According to rev-vdW-DF2, the band of the rock of CH3 bonded to N (mixed with the N-C stretch of CH2 bonded to C and N; rock of CH3 bonded to C; the higher in wavenumber of 2 such; 2 modes per cell) at the reacting site after the step O-H* + Hf(NEtMe)4 → O-Hf(NEtMe)3* + HNEtMe on a-SiO₂ with 4.1 surface OH sites per nm² (lateral cell size 1.5 nm²) (remark: not checked against measurements; one small patch, and a learned potential made the glass; the product may have lower forms) has an infrared intensity (per cell, field normal to the surface) of 0.8 km/mol. According to r2SCAN meta-GGA, Ge on the In site (GeIn) in ZnInGaO₄ (zinc indium gallium oxide) (space group R3m) (ordered structure, +1 charge state) has an on-site force constant of Ge (softest direction) of 17.0 eV/Å², an on-site force constant of Ge (intermediate direction) of 23.1 eV/Å² and an on-site force constant of Ge (stiffest direction) of 23.1 eV/Å². At the r2SCAN+rVV10 level, layered hexagonal (held flat) Al0.75Sc0.25N with Si on 12.5% of the cation sites and compensating vacancies on 4.17% of the cation sites (stress-free, one quasi-random Al28Sc12Si6N48 cell) (remark: not checked against measurements) shows a lattice constant a of 3.377 Å and a lattice constant c of 4.256 Å. At the rev-vdW-DF2 on r2SCAN+rVV10 geometries level, the reaction Si-N + H2 → Si-H + H-N of one molecule with one Si-N bond in amorphous hydrogenated silicon nitride (SiN:H) with 20 atomic percent hydrogen (simulation cell Si₄₄N₆₂H₂₆) (breaking one 1.88 Å bond, chosen for its low saddle-point energy, between an attacked Si with 4 N ligands and a leaving N linking 3 Si at 119° and 129° to the bond) (remark: not checked against measurements; the glass is a bond-switching model; counted from a lower form of the glass) shows an energy of the molecule beside the bond before it reacts (relative to the free gas and the empty glass) of 0.32 eV. At the LDA on r2SCAN+rVV10 geometries level, nitrogen substituted on the oxygen site at the 180° domain wall on (010) in ferroelectric Pca2_1 Hf₀.₅Zr₀.₅O₂ (with the tetragonal pattern kept and the polar layers in register, cations ordered in planes that alternate along c, at -2% biaxial strain across the polar axis, charge -1, defect at (0.25, 0.75, 0.25) of the non-polar parent's cell, 3-fold O site, one defect per 53 Å² of wall) (remark: not checked against measurements; the periodic cell distorts the wall's potential step; uncorrected for its images' field, which can attract the wall) shows a size of its energy difference between the two domains of 0.104 eV. At the RPBE//r2SCAN+rVV10 level, the reaction imidazole → N2C3H3* + H* (by N-H scission) on clean Cu(111) surface (lateral cell area: 0.88 nm²) (remark: r2SCAN+rVV10 missed its lab check on barriers) shows an activation barrier (from the adsorbed state) of 1.89 eV and a transition-state energy (relative to the separated reactants) of 1.82 eV. At the ωB97X-D3(BJ) level, gaseous CrO2HEt⁺ (doublet, rearranged, cation of: ethylhydridodioxochromium) shows a zero-point energy of 2.222 eV. At the r2SCAN meta-GGA level, an O atom (bonded to 1 In and 3 Zn; 2.66 Å from the defect) at an O vacancy (charge 0; the missing O was bonded to 1 In and 3 Zn; nearest metals In at 1.5 Å, Zn at 1.5 Å, Zn at 2.4 Å, Zn at 2.9 Å and In at 3.5 Å) in amorphous InGaZnO_x (In/Ga/Zn molar ratio 5/1/6) (remark: such values missed their lab check; a learned potential made the glass; it may ionize in a larger cell) shows a quadrupole coupling C_Q of ¹⁷O of 3.34 MHz and a field-gradient asymmetry η of 0.18.